First-principles data

Within ωB97X-D3(BJ), the reactant complex of the gas-phase ligand exchange IrCl3 + SiH(CH3)3 → IrHCl2 + SiCl(CH3)3 (triplet) is found to have a separation of the silicon and chlorine atoms between which the reaction forms a bond of 3.18 Å and a MBO(Si–Cl) for the bond formed during the reaction of 0.08. Within ωB97X-V, the post-reaction complex of the ligand exchange WH3(O)Cl + SiH4 → WH4(O) + SiH3Cl in the gas phase (singlet state) is found to have a separation of the silicon and chlorine atoms between which the reaction forms a bond of 2.07 Å and a MBO(Si–Cl) for the bond formed during the reaction of 1.14.